{"formula": "Si4CGe3", "sg": "Amm2", "xc": "GFN1-xTB (tight binding)", "density of states within about 0.2 eV of the Fermi level [states/eV per atom]": 0.158}
{"formula": "CrMnS4", "sg": "Cmmm", "xc": "PBEsol", "remark": "not the ground state", "density of states within about 0.2 eV of the Fermi level [states/eV per atom]": 0.748, "spin polarisation near the Fermi level [%]": 45.84, "largest spin moment on one atom [μB]": 2.592}
{"formula": "WPtTe4", "sg": "Cm", "case": "pressurized to 3 GPa", "xc": "r2SCAN+D3(BJ)", "density of states within about 0.2 eV of the Fermi level [states/eV per atom]": 0.312}
{"formula": "Fe3TeO6", "sg": "R3", "xc": "r2SCAN", "density of states within about 0.2 eV of the Fermi level [states/eV per atom]": 0.454, "spin polarisation near the Fermi level [%]": -15.78, "largest spin moment on one atom [μB]": 3.679}
{"formula": "TaP", "sg": "P-6m2", "case": "in the MoP lattice", "xc": "BLYP", "density of states within about 0.2 eV of the Fermi level [states/eV per atom]": 0.173, "mean Fermi velocity [10⁵ m/s]": 4.138}
{"formula": "β-NiMn", "xc": "r2SCAN", "density of states within about 0.2 eV of the Fermi level [states/eV per atom]": 0.496, "mean Fermi velocity [10⁵ m/s]": 4.802, "spin polarisation near the Fermi level [%]": -38.54, "largest spin moment on one atom [μB]": 3.834}
{"formula": "Ge3Sn2C3", "sg": "P3m1", "xc": "r2SCAN", "density of states within about 0.2 eV of the Fermi level [states/eV per atom]": 0.287}
{"formula": "Pb3GeSn2", "sg": "Imm2", "xc": "PBE+D3", "density of states within about 0.2 eV of the Fermi level [states/eV per atom]": 0.211}
{"formula": "tetragonal ThAs2", "xc": "r2SCAN", "density of states within about 0.2 eV of the Fermi level [states/eV per atom]": 0.320}
{"formula": "SrAl4", "sg": "I4/mmm", "xc": "PBE+D3(BJ)", "density of states within about 0.2 eV of the Fermi level [states/eV per atom]": 0.252}
{"formula": "TaSe4", "sg": "P4/mcc", "xc": "revPBE", "remark": "doubtful", "density of states within about 0.2 eV of the Fermi level [states/eV per atom]": 0.284}
{"formula": "AgGaSeTe", "sg": "Fmmm", "case": "on the lattice of InGaSeTe", "xc": "PBE", "remark": "doubtful", "density of states within about 0.2 eV of the Fermi level [states/eV per atom]": 0.030}